Calculated properties

When TaN (P-6m2) (WC-type structure, under a constant hydrostatic pressure of 8 GPa, in tension along [0001], other stresses relaxed, stress and strain counted from the hydrostatic state) is calculated with r2SCAN, the ΔH at tensile strain ε = 15% is 498.8 meV/atom.